Computed values

GeSnSTe [Cm] by PBEsol (remark: doubtful: the gap is so narrow that the bands may be inverted) → conduction-band effective mass 0.11 m_0
Cs2HSbZn [P2_1/m, no. 11] by AM05 → conduction-band effective mass 0.43 m_0
B5PAs3Sb [R3m] by LDA → conduction-band effective mass 0.31 m_0
F6FeFr3 [Fm-3m, no. 225] by PBEsol (remark: doubtful) → conduction-band effective mass 6.39 m_0
Br5InK4 [I4/m, no. 87] by PBEsol+D3 → conduction-band effective mass 0.51 m_0
PS3Zn [P-1, no. 2], 2D sheet, 2 layers by HISS → conduction-band effective mass 0.65 m_0
Cd2Mg2SeTe3 [Amm2, no. 38] by LDA → conduction-band effective mass 0.12 m_0
Al5GaIn2S4Se4 [Cm, no. 8] by r2SCAN+D3(BJ) (remark: doubtful) → conduction-band effective mass 0.50 m_0